Simulation summary

| Crystal | Space group | Theory | Result |
|---|---|---|---|
| strontium indium arsenide (SrInAs) | Pnma | r2SCAN+rVV10 | Drude plasma energy ħΩ_p 1.41 eV; rms Fermi velocity ⟨v_F²⟩^(1/2) 3.99 ×10⁵ m/s; figure of merit ρ0λ 109 ×10⁻¹⁶ Ω m²; minimum plasma frequency 1.08 eV; ωp,max 1.77 eV; ρλ product along the best axis 80.1 ×10⁻¹⁶ Ω m² |
| Y2Au2Al | P4/mbm | r2SCAN | Drude plasma energy ħΩ_p 4.36 eV; rms Fermi velocity ⟨v_F²⟩^(1/2) 5.07 ×10⁵ m/s; figure of merit ρ0λ 14.2 ×10⁻¹⁶ Ω m²; minimum plasma frequency 3.67 eV; ωp,max 5.48 eV; ρλ product along the best axis 8.56 ×10⁻¹⁶ Ω m² |
| intermetallic Sc4CuZn2Al | R-3m | r2SCAN | Drude plasma energy ħΩ_p 3.74 eV; rms Fermi velocity ⟨v_F²⟩^(1/2) 4.01 ×10⁵ m/s; figure of merit ρ0λ 15.0 ×10⁻¹⁶ Ω m²; minimum plasma frequency 3.70 eV; ωp,max 3.75 eV; ρλ product along the best axis 14.8 ×10⁻¹⁶ Ω m² |
| intermetallic ScMgIn | P3m1 | r2SCAN | Drude plasma energy ħΩ_p 3.20 eV; rms Fermi velocity ⟨v_F²⟩^(1/2) 4.08 ×10⁵ m/s; figure of merit ρ0λ 20.9 ×10⁻¹⁶ Ω m²; minimum plasma frequency 3.18 eV; ωp,max 3.21 eV; ρλ product along the best axis 20.8 ×10⁻¹⁶ Ω m² |
| barium strontium platinum boride (BaSrPt8B2) | P6/mmm | r2SCAN | Drude plasma energy ħΩ_p 3.78 eV; rms Fermi velocity ⟨v_F²⟩^(1/2) 4.69 ×10⁵ m/s; figure of merit ρ0λ 17.6 ×10⁻¹⁶ Ω m²; minimum plasma frequency 3.15 eV; ωp,max 4.82 eV; ρλ product along the best axis 11.6 ×10⁻¹⁶ Ω m² |
| AgGa3(BO3)4 | R32 | r2SCAN | Drude plasma energy ħΩ_p 0.53 eV; rms Fermi velocity ⟨v_F²⟩^(1/2) 1.02 ×10⁵ m/s; figure of merit ρ0λ 200 ×10⁻¹⁶ Ω m²; minimum plasma frequency 0.44 eV; ωp,max 0.67 eV; ρλ product along the best axis 133 ×10⁻¹⁶ Ω m² |
| LaAg8Al4 | I4/mmm | r2SCAN | Drude plasma energy ħΩ_p 4.52 eV; rms Fermi velocity ⟨v_F²⟩^(1/2) 6.28 ×10⁵ m/s; figure of merit ρ0λ 16.2 ×10⁻¹⁶ Ω m²; minimum plasma frequency 4.38 eV; ωp,max 4.80 eV; ρλ product along the best axis 14.2 ×10⁻¹⁶ Ω m² |
| intermetallic TaFe4Ir | F-43m | r2SCAN | Drude plasma energy ħΩ_p 2.94 eV; rms Fermi velocity ⟨v_F²⟩^(1/2) 1.99 ×10⁵ m/s; figure of merit ρ0λ 15.2 ×10⁻¹⁶ Ω m²; transport spin polarization 58 % |